First-principles data

r2SCAN meta-GGA gives Sc3ZrIr [C2/m] a spin contribution to the total magnetic moment with SOC of 0.42 μB per formula unit.